[r2SCAN] La(H2PO2)3 [P-1]: root-mean-square displacement of phosphorus atoms along a at 298 K = 0.121 Å, u_rms(P) along b at 298 K = 0.125 Å, root mean square atomic displacement (P, ∥ c, 298 K) = 0.125 Å, root-mean-square displacement of oxygen atoms along a at 298 K = 0.137 Å, u_rms(O) along b at 298 K = 0.137 Å, root mean square atomic displacement (O, ∥ c, 298 K) = 0.142 Å
[r2SCAN] W₃Sc₂Ba₆O₁₈ [R3̄m, #166]: root mean square atomic displacement (Ba, ∥ c, 298 K) = 0.082 Å, rms thermal displacement of Ba atoms normal to the c axis at 298 K = 0.080 Å, root mean square atomic displacement (Sc, ∥ c, 298 K) = 0.063 Å, rms thermal displacement of Sc atoms normal to the c axis at 298 K = 0.063 Å, root mean square atomic displacement (W, ∥ c, 298 K) = 0.056 Å, rms thermal displacement of W atoms normal to the c axis at 298 K = 0.057 Å